DFT results

Sc5Sb4Te (space group I4/m, No. 87) by SOGGA → energy of formation -1.03 eV per atom
Zr4Li (space group C2/m) by DFT-r2SCAN → energy of formation 0.13 eV per atom
Ni3CoPd2Ir2Si4 (space group Amm2, No. 38) by DFT-r2SCAN → energy of formation -0.54 eV per atom
LiCuN (space group Pmn21) by DFT-PBEsol → energy of formation -0.04 eV per atom